Simulation summary

compound; system; method; remark; Ru 3d5/2 core-level binding energy (CLBE, Fermi-level reference, aligned to one measured peak) [eV]; Ru 3d5/2 BE shift from the substrate signal [eV]
adsorbate-free Ru(0001); "surface Ru atom (bonded to 9 Ru, and to Cl of the adsorbate; level with the adsorbate-free surface's top heavy atom; one of 4 alike) beside intact adsorbed MoCl5, coverage 0.99 per nm²"; RPBE ΔSCF on r2SCAN+rVV10 geometries; its lab check passed, but had no case like this; 279.68; -0.31